DFT results

| formula | system | functional | remark | energy of the reaction end point, taking the isolated charge-neutral passivated site plus H2(g) as zero [eV] |
|---|---|---|---|---|
| near-interface indium dangling bond (backed by two phosphorus atoms and one oxygen atom) in a stack of Al2O3 on indium-terminated InP(001) | 0.4 Å into the InP from interface 2, the lower cation-terminated (001) face of InP against Al2O3, total charge 0, reaction: In-H + H′2 → In-H′ + HH′ | HSE06 | one path at one site in one model; the products have a lower arrangement; not checked against measurements | 0.37 |